DFT results

Within DFT (PBEsol), Zr at the [1-100](11-22) STGB in hcp Ru (tilt axis [1-100], boundary plane (11-22)) (1 solute atom per 0.95 nm²) (remark: the same calculation in r2SCAN missed its lab check) is found to have an E_seg at the most favorable segregation site, relative to a substitutional site in bulk Ru (negative if bound) of -0.61 eV.